compound & symmetry & system & theory & remark & result \\
\hline
Li16Nb2N8O & R-3 & Pb substituting for Li (next to 5 Li and 4 N), 1 in 16 & PBEsol & doubtful: it includes the strain energy of another functional's geometry & substitution energy E_sub 3.9 eV \\
NbMn & Cmmm, #65 & - & PBE & - & density of states within about 0.2 eV of the Fermi energy 1.140 states/eV per atom; ⟨vF⟩ 3.831 10⁵ m/s; spin polarization P close to the Fermi level 38.48 %; highest spin moment of any atom 0.876 Bohr magnetons \\